Compound & Symmetry & System & Method & Remark & Result \\
\hline
ordered W0.5Mo0.5Si2 & P2, No. 3 & neutral W_{Mo} (site 2 of 3), relative to the pure elements, supercell of 36 atoms & PET-MAD-S 1.6 (machine-learned potential) & - & formation energy 0.59 eV \\
TiNb3Al2C2 & P3m1, No. 156 & P_{C} (next to 6 Nb), 1 out of 8 & DFT-r2SCAN & - & density of states within about 0.4 eV of the Fermi level 0.389 states/eV per atom \\
TaVO5 & P2_1/m, No. 11 & (010) face, slab thickness = 3.7 Å & DFT-r2SCAN & - & ionization potential 7.20 eV \\
Zr3Ag & P4/mmm, No. 123 & Zn_{Ag}, 1-in-8 doping, with -1% equibiaxial strain parallel to (001) & DFT-r2SCAN & - & density of states within about 0.4 eV of the Fermi level 1.122 states/eV per atom \\
PtSeTe & P3m1, No. 156 & neutral Pt_{Se}, relative to the pure elements, supercell of 27 atoms & PET-OMAD-S (machine-learned potential) & - & formation energy 0.74 eV \\
PdBiSb & P-1, No. 2 & - & DFT-PBE & - & density of states within about 0.2 eV of the Fermi level 0.415 states/eV per atom \\
Ga4TeSe2S & P3m1, No. 156 & Ge_{Ga} (site 2 of 4), 1 out of 16 & r2SCAN+D3(BJ) & - & lattice constant a 3.821 Å; lattice constant c 16.16 Å; mean distance from the doped site to its 4 nearest neighbours 2.484 Å; change in volume per atom 0.784 % \\
Na2NiO2 & Immm, No. 71 & neutral V_{Ni}, relative to the pure elements, supercell of 35 atoms & AM05 & doubtful: it includes the strain energy of another functional's geometry & formation energy 2.14 eV \\
CsRb3F4 & Pm-3m & - & DFT-PBEsol & - & transverse speed of sound in a polycrystal 1.782 km/s; elastic Debye temperature 207.3 K \\
ScAlBr4Cl2 & P-1, No. 2 & - & DFT-PBE & - & density 3.602 g/cm³; mean distance to the nearest neighbour 2.469 Å; lattice constant a 6.455 Å; lattice constant b 6.462 Å; lattice constant c 6.856 Å; mean distance from Cl to its 2 nearest neighbours 2.452 Å \\
TiWSe4 & P-6m2, No. 187 & - & r2SCAN+rVV10 & - & volume 21.4 Å³ per atom \\
Ta2N (ditantalum nitride) & P-31m, No. 162 & Sb_{Ta}, 16.7% Sb-doped & DFT-r2SCAN & - & density of states within about 0.4 eV of the Fermi level 0.320 states/eV per atom \\